harmonic transition-state theory on rev-vdW-DF2 run on cyclo[CCHCHCHCH]* + O* → cyclo[CCCHCHCH]* + OH* on Ru(10-11) (remark: this method missed its lab check on barriers) finished: log10 of the forward rate constant in s⁻¹ at 200 °C, per site at unit coverages = -2.0, log10 of the forward rate constant in s⁻¹ at 300 °C, per site at unit coverages = 0.6, log10 of the forward rate constant in s⁻¹ at 400 °C, per site at unit coverages = 2.5, log10 of the reverse reaction rate per site in s⁻¹ at unit coverages and 300 °C = 4.6
harmonic transition-state theory on r2SCAN+rVV10//rev-vdW-DF2 run on bond scission of adsorbed CH₂ that gives CH* and H* on molybdenum (111) (remark: the same calculation in rev-vdW-DF2 missed its lab check on barriers) finished: log10 kf(200 °C) in s⁻¹ = 11.2, log10 kf(300 °C) in s⁻¹ = 11.5, log10 kf(400 °C) in s⁻¹ = 11.7, log10 of the reverse reaction rate per site in s⁻¹ at unit coverages and 300 °C = 5.8